## Cd4HgZnSe6 (P3m1), indium-on-cadmium substitution (In_Cd) (site 3 of 4), on 1 of 16 sublattice sites
r2SCAN results
lattice parameter along the a axis: 4.284 angstrom
c lattice constant: 21.24 angstrom
average bond length at the dopant site (4 nearest neighbors): 2.645 angstrom
per-atom volume change ΔV/V_0: 0.679 %

## Ti3W2Zn (110) (P4/mmm), t_film = 6.7 Å
HSE06 results
work function φ: 4.67 eV

## ScAuSnS2Se (Cmcm), arsenic-on-selenium substitution (As_Se), on 1 of 6 sublattice sites
r2SCAN results
lattice parameter along the a axis: 3.886 angstrom
length of lattice vector b: 13.97 angstrom
c lattice constant: 10.29 angstrom
average bond length at the dopant site (4 nearest neighbors): 2.667 angstrom
per-atom volume change ΔV/V_0: -1.095 %

## NiAg2Al5 (R3m)
r2SCAN results
density of states within about 0.4 eV of the Fermi energy: 0.406 states/eV per atom